Simulation summary

W2Sn3S3Se7 (P3m1) by PET-OMat-S (machine-learned potential) (remark: doubtful: it includes the strain energy of another functional's geometry) → ΔHf -0.24 eV/atom
Ba2Ca2SbBiS (I4mm) by rSCAN (remark: doubtful: it includes the strain energy of another functional's geometry) → ΔHf -1.57 eV/atom
Ti4C3Sb (R-3m, No. 166) by r2SCAN meta-GGA → ΔHf -0.91 eV/atom
CuTlBrI (P3m1, No. 156) by DFT (PBEsol) → ΔHf -0.49 eV/atom
AuK2Rb3Sb2 (R-3m, No. 166) by r2SCAN+SOC → ΔHf -0.61 eV/atom
PSO (I4/mmm) by SevenNet-0 (machine-learned potential) → ΔHf -0.06 eV/atom
Mg2AuAlTe4 (I-42m) by optPBE-vdW → ΔHf -0.61 eV/atom
silver indium telluride (AgInTe2) (Pna21, No. 33) by rVV10 (remark: doubtful: it includes the strain energy of another functional's geometry) → ΔHf -0.19 eV/atom [expt.: AgInTe2 (I-42d): formation enthalpy = -123 kJ/mol, or -0.3187 eV/atom]
PN2Cl5 (P1, No. 1) by SCAN+rVV10 → ΔHf -0.59 eV/atom
ZnPdRuMg2 (Imm2, No. 44) by SOGGA11 → ΔHf -0.19 eV/atom
RhNiAl3 (P3m1, No. 156) by MS0 → ΔHf -0.77 eV/atom
Pd4SnSb (P4mm) by r2SCAN meta-GGA → ΔHf -0.45 eV/atom
C10H2F4O2S (P-1, No. 2) by DFT-LDA (remark: doubtful: it includes the strain energy of another functional's geometry) → ΔHf -0.51 eV/atom
PdPtSi2 (P21/m, No. 11) by MACE-MPA-0 (machine-learned potential) → ΔHf -0.63 eV/atom
InLaPd2 (R-3m) by r2SCAN meta-GGA → ΔHf -0.84 eV/atom
Hg2Pb3S4Te (R3m, No. 160) by PET-MAD-S 1.6 (machine-learned potential) → ΔHf -0.41 eV/atom